DFT results

Calculations on the reaction Mo(C6H6)(CO)3* → Mo(cyclo[CCHCHCHCHCH])(CO)3* + H* on Mo(110) with optB88-vdW//rev-vdW-DF2 (remark: this method puts whole depositions too far uphill) yield a ΔE_rxn (species adsorbed separately) of -0.12 eV.
Calculations on the reaction [C7H5O]* + HfCp(NMe2)3 → NMe2* + [C7H5O]Hf(C5H5)(NMe2)2* (HfCp(NMe2)3 = (cyclopentadienyl)tris(dimethylamido)hafnium) at a full inhibitor layer of benzaldehyde (bound by benzaldehyde → C7H5O* + ½ H2; 2.5 per nm²), less one molecule per cell, on bare Ru(0001) (1.57 nm² cell) with optB88-vdW//r²SCAN+rVV10 (remark: not checked against measurements) yield a reaction energy with the products still adsorbed, referenced to the separated reactants of -1.34 eV.